Compound, System, Method, Remark, Thermochemical threshold at 0 K [eV]
O⁺ fragment ion production via e⁻ + InOF → InF + O⁺ + 2e⁻ in the gas phase, -, PBE0-D3(BJ)//ωB97X-D3(BJ), not checked against measurements, 15.72
"process e⁻ + SnH2(NH3) → SnH2⁻ + NH3 (DEA, gas phase)", -, B2GP-PLYP-D3(BJ)//ωB97X-D3(BJ), not checked against measurements, -0.31
gas-phase ion-pair formation e⁻ + AlCl2(SMe) → AlCl(SMe)⁺ + Cl⁻ + e⁻, -, PBE0-D3(BJ)//ωB97X-D3(BJ), not checked against measurements, 8.67
Ta(NH2)(g) + e⁻ → Ta(g) + NH2⁻(g), -, PBE0-D3(BJ)//ωB97X-D3(BJ), not checked against measurements; an atom's spin-orbit lowering may be too small, 3.44
the gas-phase dissociative ionization e⁻ + Co(allyl)(CO)2 → Co(CO)2⁺ + allyl + 2 e⁻, -, ωB97M-V//ωB97X-D3(BJ), not checked against measurements, 9.03
gas-phase dissociative electron attachment e⁻ + Me2O → OCH3⁻ + CH3, parent molecule: dimethyl ether, CCSD(T)//ωB97X-D3(BJ), not checked against measurements, 1.98
the gas-phase ion-pair formation e⁻ + BH2(NHMe) → BH(NHMe)⁺ + H⁻ + e⁻, -, B2GP-PLYP-D3(BJ)//ωB97X-D3(BJ), not checked against measurements, 10.52
gas-phase electron-impact dissociative ionization e + PtCl2(CO) → PtCl2⁺ + CO + 2e, -, ωB97M-V//ωB97X-D3(BJ), not checked against measurements, 12.05